Computed values

Within GGA-PBEsol, Al2 Ho1 [Fd-3m, #227] (remark: not the ground state) is found to have a lattice parameter a of 7.766 Å, a density of 6.210 g/cc and an average distance from each atom to its closest neighbor of 2.903 Å. Experimentally, it has a = 7.81 Å and a density of 6.095 g/cm³ (X-ray density).
Br2 Cl4 Cs1 Rb1 Ru1 [I-4m2, #119] was studied in GGA-PBEsol, where its magnetic moment equals 0.22 μB per atom.
Within r²SCAN, Co3 Cu1 Pt1 [R3m, #160] (at a pressure of 10 GPa) is found to have a relative volume variation of -4.327 %.
Au3 Mn2 [I4/mmm, #139] ((001) biaxial strain, ε = +1%) was studied in rSCAN, where its V/N equals 16.8 Å^3/atom.
Within GGA-PBEsol, Ag2 Cd1 Ge1 S3 Te1 [Cm, #8] (remark: doubtful: the gap is so narrow that the bands may be crossed or inverted) is found to have a calculated smallest direct gap of 0.113 eV.
B8 Mn1 V5 [C2, #5] ((100) biaxial strain, ε = -1%) was studied in HSE, where its density of states N(E) averaged over approximately EF ± 0.4 eV equals 0.237 states/eV per atom and its spin polarisation of the electronic states near the Fermi level equals -0.06 %.
Within SOGGA, Al1 C2 Mo3 [P6_3/mmc, #194] is found to have a V/N of 12.2 Å^3/atom.
Ag5 In4 Ni1 [C2/m, #12] was studied in GGA-PBEsol, where its density of states N(E) averaged over approximately EF ± 0.2 eV equals 0.432 states/eV per atom, its Hill shear modulus equals 14.89 GPa, its E_VRH equals 42.15 GPa, its Poisson's ratio from the Hill-averaged bulk and shear moduli equals 0.415, its aggregate compressional wave velocity VP equals 3.412 km s⁻¹ and its polycrystalline transverse sound velocity equals 1.301 km s⁻¹.